{"compound": "Nb2 Ni1 Ta8", "space_group": "C2/m", "method": "DFT (r2SCAN)", "⟨d⟩ from the Ni site to its 8 NNs [Å]": 2.771}